Q: What does DFT (r2SCAN) give for interstitial Ni in CuAu-ordered GaAlAs2 (space group P-4m2) (an ordered alloy)?
A: The distance from the Ni atom to its nearest neighbour, As (charge +1) is 2.32 Å.